Calculated properties

Calculations on the (110) surface of Co5Ge3 (Cmmm) (ending in CoGe over Co) with DFT-r2SCAN yield a vacuum work function of 4.51 eV.
Calculations on a (10-14)-oriented surface of ScHfN2 (R-3m) (terminated by ScHfN2 over ScHfN2) with DFT-r2SCAN yield a mean in-plane tensile surface stress of 3.4 N/m.
With DFT-HSE06, we obtain for CrSbS4 (C2/m) a computed Eg (monolayer) of 1.19 eV.
Calculations on a (2 0 -1)-oriented surface of Zr2TiSe6 (C2/m) (terminated by 3 Se over Zr2Ti, from the bulk band edges) with DFT-HSE06 yield an ionization energy of 5.89 eV.